compound, space group, system, method, result
CoGaK2O4, Pm, on the lattice of K2AuCoO4, r²SCAN+rVV10, largest spin moment on one atom 1.740 μB
CuZnSr2O4, Amm2, -, HSE06, largest spin moment on one atom 0.731 μB; energy of mixing from SrZnO2 and SrCuO2 in the Cmcm structure -3.369 meV/atom